{"compound": "RbPbI₃", "space_group": "R-3c, no. 167", "method": "DFT (PBEsol)", "remark": "without LO-TO splitting", "highest zone-center phonon [cm⁻¹]": 115}
{"compound": "Na₃PS₄", "space_group": "Pmn2₁, no. 31", "method": "r2SCAN+D3(BJ)", "remark": "doubtful: it includes the strain energy of another functional's geometry", "formation energy [eV per atom]": -1.1}
{"compound": "MnPtNiGa", "space_group": "F-43m, no. 216", "system": "at 4 GPa", "method": "DFT (r2SCAN)", "magnetic moment [μB per atom]": 1.1}
{"compound": "Mg₂HgMnTe₄", "space_group": "P3m1, no. 156", "method": "hybrid DFT (HSE06)", "remark": "not the ground state", "density [g/cm³]": 4.984, "mean distance to the nearest neighbour [Å]": 2.795, "lattice constant a [Å]": 4.588, "lattice constant c [Å]": 14.88, "mean distance from the Mn site to its 4 nearest neighbours [Å]": 2.784}
{"compound": "Pb3SnS4", "space_group": "Cmmm", "method": "PET-OMat-S (machine-learned potential)", "formation energy [eV per atom]": -0.5}
{"compound": "V₂CO", "space_group": "P6₃/mmc, no. 194", "method": "DFT (r2SCAN)", "lattice constant a [Å]": 2.939, "lattice constant c [Å]": 9.766, "density [g/cm³]": 5.904, "mean distance to the nearest neighbour [Å]": 2.042, "shortest distance from V to its first shell of neighbours [Å]": 1.988, "longest distance from V to its first shell of neighbours [Å]": 2.203}
{"compound": "Cr₂SnC", "space_group": "R3m, no. 160", "method": "PBEsol+SOC", "magnetic moment [μB per atom]": 0.6}
{"compound": "SrAgO2", "space_group": "P4/mmm", "method": "DFT (PBEsol)", "bulk modulus [GPa]": 106}
{"compound": "LaLuMn₂Al₆", "space_group": "Fm-3m, no. 225", "method": "DFT-LDA", "bulk modulus [GPa]": 98}
{"compound": "Hf₂Ni₄ZnGa", "space_group": "P-3m1, no. 164", "system": "+1.6% uniaxial strain along [1-100]", "method": "WC", "reflectance at 589 nm [%]": 47.20, "refractive index at 589 nm": 2.745, "extinction coefficient at 589 nm": 2.602, "refractive index at 193 nm": 1.292, "extinction coefficient at 193 nm": 2.254}
{"compound": "Ba2WO5", "space_group": "Pnma", "system": "+1% biaxial strain in the (001) plane", "method": "DFT (PBEsol)", "volume [Å³ per atom]": 15}
{"compound": "Ni3AgCuGa3", "space_group": "Pmm2", "method": "DFT (PBEsol)", "formation energy [eV per atom]": -0.1}
{"compound": "Ba₂Sr₂SnS₅", "space_group": "P1, no. 1", "system": "P1 order with 50% unlike pairs", "method": "DFT (PBEsol)", "volume [Å³ per atom]": 28}
{"compound": "Ga₆P₂NSb₃", "space_group": "P3m1, no. 156", "method": "DFT (r2SCAN)", "reflectance at 589 nm [%]": 32.75, "refractive index at 589 nm": 3.638, "extinction coefficient at 589 nm": 0.361, "refractive index at 193 nm": 1.286, "extinction coefficient at 193 nm": 2.586}
{"compound": "Zr4GaSiC2", "space_group": "P-6m2", "system": "+1.2% biaxial strain in the (10-10) plane", "method": "BEEF-vdW", "density of states within about 0.2 eV of the Fermi level [states/eV per atom]": 0.367}
{"compound": "Ti2TaCu6", "space_group": "P6/mmm", "system": "at 4.5 GPa", "method": "DFT (r2SCAN)", "density of states within about 0.2 eV of the Fermi level [states/eV per atom]": 0.453}